| compound | symmetry | system | functional | remark | specific surface energy [J/m2] |
|---|---|---|---|---|---|
| RbC | Pnma | (010) surface, 9.4 Å film | AM05 | doubtful: it includes the strain energy of another functional's geometry | 0.26 |
| SrMgSn | Pnma | (001) surface, 13.1 Å film | HSE06 | doubtful: it includes the strain energy of another functional's geometry | 0.72 |